Q: What does GGA-PBEsol give for LaRhSi3 [I4mm, #107]?
A: The density of states within about 0.4 eV of the Fermi level is 0.337 states/eV per atom.